| Compound | System | Method | Single-atom (Einstein) wavenumber (stiffest axis, with all other atoms held) [cm-1] | Single-atom (Einstein) wavenumber (middle axis, with all other atoms held) [cm-1] | Single-atom (Einstein) wavenumber (softest axis, with all other atoms held) [cm-1] |
|---|---|---|---|---|---|
| diamond-cubic Ge | pair made of O in an interstitial position and F in an interstitial position, at the measured lattice, charge +1, Cs symmetry, atom: the defect's F, with 2 Ge as neighbours | r2SCAN | 474 | 280 | 130 |